With r2SCAN, we obtain for Ag2Pt2O7 (space group Fd-3m) a crystal density of 9.39 g cm⁻³, an energy of cohesion of 3.77 eV/atom and a N(EF) of 0.28 per eV per atom.